Q: What does DFT (r2SCAN) give for orthorhombic MnFe2 (Cmcm)?
A: The V/N is 10.0 Å^3/atom.

Task: estimate the hybrid DFT (HSE06) result for MgSiO3 post-perovskite (Cmcm) (+2.25% shear strain between [010] and [100]).
Answer: lowest zone-center optical phonon frequency (negative if imaginary) 199.2 cm^-1

Q: What does DFT (r2SCAN) give for Nb2Pt3Zn (P4/mmm)?
A: The density of states N(E) averaged over approximately E_F ± 0.4 eV is 0.445 states/eV per atom and the maximum zone-centre phonon frequency ω_max of the modelled cell is 238.9 cm^-1.

Task: estimate the DFT (r2SCAN) result for rhombohedral Cs3Rb2LiSb2 (R-3m).
Answer: formation energy from the elements -0.59 eV atom⁻¹

Task: estimate the r²SCAN+SOC result for MnTlSn (I4mm).
Answer: magnetic moment per atom 1.31 μ_B/atom

Q: What does r²SCAN+D3(BJ) give for tetragonal BaSrTe2 (P4/mmm)?
A: The theoretical band gap E_g is 2.02 eV.

Q: What does rVV10 give for monoclinic Bi2Br4ICl (Cm) (remark: doubtful)?
A: The harmonic average of the effective mass of holes over crystal directions is 1.527 m₀.

Task: estimate the PET-MAD-S 1.6 (machine-learned potential) result for orthorhombic Nb3RuCN2 (Imm2).
Answer: V/N 11.8 Å^3/atom

Task: estimate the SG4 result for tetragonal La3O4At (P4/mmm).
Answer: V/N 20.6 Å^3/atom

Task: estimate the DFT (r2SCAN) result for alpha-ThSi2-type LaSi2 (I41/amd).
Answer: lowest zone-center optical phonon frequency (negative if imaginary) 107.7 cm^-1

Q: What does SevenNet-0 (machine-learned potential) give for trigonal InGa5P5Sb (P3m1) (+1.2% biaxial strain in the (0001) plane)?
A: The strain energy E_s is 2.232 meV atom⁻¹ and the average in-plane stress (σ_xx + σ_yy)/2 (tensile > 0) is 1.277 GPa.

Q: What does PET-MAD-S 1.6+D3(BJ) (machine-learned potential) give for K5H4Br (Immm) (remark: without LO-TO splitting)?
A: The highest Γ-point phonon frequency is 725 cm^-1.